* a-InGaZnO4, Ga atom (bonded to 5 O at 1.90 to 2.01 Å), undefected host, quenched structure no. 4: LAK on r²SCAN geometries (remark: such values missed their lab check; a learned potential made the glass; the sign means little, as η is near 1) C_Q(⁷¹Ga) 9.1 MHz